First-principles data

In5AlN3As3 (space group Cm) / SevenNet-0 (machine-learned potential) / bulk modulus B0: 61 GPa
HgGeO₃ (space group #155) / DFT-PBEsol / lattice constant a: 5.502 Å / cell parameter along the c axis: 13.45 Å / theoretical density: 9.076 g/cm³ / mean distance to the closest neighbouring atom: 1.990 Å / minimum first-shell distance around Hg: 2.194 Å / longest Hg–neighbour distance in the first coordination sphere: 2.194 Å
TiNiAl₂ intermetallic (space group #139), uniaxial [001] strain of +3% / DFT-PBE / ⟨ε⊥⟩: -1.395 %
TiCl4 (space group P2/c), on the lattice of HfCl4 / PBE+D3(BJ) (remark: without LO-TO splitting) / ω_max(Γ): 438 cm^-1
lead tin oxide PbSnO₃ (space group #87) / DFT-PBE / relative energy E_rel (reference: Pm3̄m structure): -39.48 meV/atom
WSSe, 2D form, under an in-plane biaxial strain of +1% / DFT-HSE06 (remark: doubtful) / conduction band minimum below the vacuum level: 4.02 eV
EuAl₂B₂O₇ (space group #167) / PBE+U / total magnetic moment per atom: 0.58 μB per atom
tin lead oxide SnPbO₂ (space group #8) / r2SCAN+rVV10 / calculated minimum vertical band gap: 1.753 eV
lithium zirconium tungsten oxide Li₂ZrWO₆ (space group #83) / DFT-PBE (remark: doubtful: it includes the strain energy of another functional's geometry) / formation energy from the elements: -2.48 eV/atom
Mg2SnSe3 (space group Immm) / DFT-PBE / formation energy from the elements: -0.92 eV/atom
hafnium niobium titanium oxide Hf₂NbTiO₈ (space group #111), under biaxial strain of +1.5% in the (001) plane, other dimensions fixed / DFT (LDA) (remark: doubtful) / DOS near EF (about ±0.4 eV): 0.374 states/eV per atom
vanadium oxide V₂O₅ (space group #59), uniaxial [100] strain of +1% / DFT (LDA) / hole effective mass (harmonic mean over directions): 1.768 mₑ / E_strain: 0.798 meV/atom / uniaxial tensile stress (negative in compression): 2.194 GPa
strontium lithium silicide SrLi₂Si₂ (space group #139) / PET-OMat-S (machine-learned potential) / C44: 39.73 GPa / VRH Poisson's ratio: 0.161 / longitudinal wave velocity of the polycrystalline aggregate: 5.496 km/s / polycrystalline transverse sound velocity: 3.495 km/s / Debye temperature (elastic): 412.3 K
B2 NiAl (space group #221), uniaxial strain ∥ [001]: -2.4%, transverse dimensions constant / DFT-PBE / DOS near EF (about ±0.2 eV): 0.413 states/eV per atom / Fermi-surface average of vF: 7.398 10⁵ m/s / E_strain: 4.541 meV/atom / uniaxial tensile stress (negative in compression): -5.122 GPa
NiSe, sheet, +4% biaxial strain in its plane / DFT-PBE / WF: 4.72 eV
TaCoRe intermetallic (space group #156) / SCAN / DOS near EF (about ±0.2 eV): 0.704 states/eV per atom / Fermi-surface average of vF: 4.455 10⁵ m/s / spin polarisation near the Fermi level: -37.04 % / maximum local spin moment: 1.982 Bohr magnetons